Simulation summary

Compound	Space group	Functional	Result
In15GaBi4	P4/mmm	r2SCAN+rVV10	L* 92; CIELAB a* (+ red, − green) -1; b* -1; C* 1
C6H7IO3	P21	r2SCAN+rVV10	modulus of elasticity in shear 7.2 GPa; elastic modulus 18.7 GPa; ν 0.29; theoretical density 2.36 g/cm³; bulk modulus B 14.3 GPa; Ranganathan–Ostoja-Starzewski anisotropy index 3.2
AuHf4C2N	R-3m	DFT (r2SCAN)	ε_1 at 633 nm -0.24; optical dielectric constant (imaginary part, 633 nm) 8.9
MnSb2Te4 (manganese antimony telluride)	C2/m	r2SCAN+rVV10	Bader partial charge averaged over Mn sites 0.99 e; Bader partial charge averaged over Sb sites 0.62 e; Bader partial charge averaged over Te sites -0.56 e
BaAuIn2Sn intermetallic	Imm2	DFT (r2SCAN)	ε_1 at 633 nm -3.0; optical dielectric constant (imaginary part, 633 nm) 18
C11H12Cl2N2OS2	P-1	r2SCAN+rVV10	CBM effective mass 9.50 m_e
LaFeIn5 intermetallic	P4/mmm	DFT (r2SCAN)	shortest Fe–In bond length 2.77 Å; shortest La–In bond length 3.33 Å
LiHoO2	P21/c	DFT (r2SCAN)	modulus of elasticity in shear 52.7 GPa; elastic modulus 138 GPa; ν 0.30; theoretical density 6.67 g/cm³; bulk modulus B 109 GPa; Ranganathan–Ostoja-Starzewski anisotropy index 0.66
SbOF3	Imma	r2SCAN+rVV10	occupation n_2p per F atom 5.5; band center ε_2p − E_VBM of occupied F states -3.29 eV
Mg2Pd3Sn intermetallic	R-3m	DFT (r2SCAN)	imaginary part of the dielectric constant due to interband transitions at 0.5 eV 73; imaginary part of the dielectric constant due to interband transitions at 0.75 eV 61; imaginary part of the dielectric constant due to interband transitions at 1 eV 43; imaginary part of the dielectric constant due to interband transitions at 1.25 eV 42; imaginary part of the dielectric constant due to interband transitions at 1.5 eV 29; imaginary part of the dielectric constant due to interband transitions at 2 eV 16
Y5Cu4In intermetallic	P4/mmm	DFT (r2SCAN)	elastic stiffness constant C11 115 GPa; elastic stiffness constant C12 46.8 GPa; elastic stiffness constant C13 52.8 GPa; elastic stiffness constant C33 113 GPa; elastic stiffness constant C44 38.3 GPa; elastic stiffness constant C66 37.5 GPa
K4ThPu3S8	R-3m	r2SCAN+rVV10	Pu-projected spin moment magnitude from a calculation with spin-orbit coupling 4.74 μB; net spin magnetisation including spin-orbit coupling 15.54 μB per formula unit
Nb2TiSe4S2	R3m	r2SCAN+rVV10	EFG tensor eigenvalue V_zz for Ti -4.83 ×10²¹ V/m²; η of the EFG at Ti 0.00; Ti NQCC (absolute value) 28.9 MHz; Ti NQR frequency ν_NQR (highest line) 6.18 MHz
Mn2Pd5Pt2 intermetallic	P-1	DFT (r2SCAN)	EFG tensor eigenvalue V_zz for Mn -0.46 ×10²¹ V/m²; η of the EFG at Mn 1; Mn NQCC (absolute value) 3.69 MHz; Mn NQR frequency ν_NQR (highest line) 0.976 MHz
Ba3PdAu intermetallic	C2/m	DFT (r2SCAN)	DOS at the Fermi level (SOC included) 0.58 per eV per atom
skutterudite Os4SrSb12	-	DFT (r2SCAN)	formation energy per atom -0.20 eV per atom